rev-vdW-DF2 run on Hg4ZnSe2Te3 (R3m) finished: energy of formation = -0.22 eV/atom